Computed values

At the PBEsol level, F solute at the bcc W Σ13 (510)[001] STGB (1.3 solutes per nm² of boundary) (remark: the same calculation in r2SCAN missed its lab check) shows a segregation energy at the most favorable segregation site, referenced to the lowest-energy bulk W site (negative means segregation is favorable) of -3.45 eV.